* TMA/RuO2(110) (clean surface), coverage 0.85 per nm², intact: r2SCAN+rVV10 (remark: the slab's magnetism is unchecked; the slab's magnetism is probably much exaggerated; at best metastable, as a reacted form is lower in r2SCAN+rVV10) distortion energy of the surface on adsorption 0.53 eV, deformation energy of the adsorbate 2.06 eV, interaction energy (E_int) of the distorted fragments, adsorbate and surface -5.22 eV, nonlocal vdW term of the adsorption energy -0.58 eV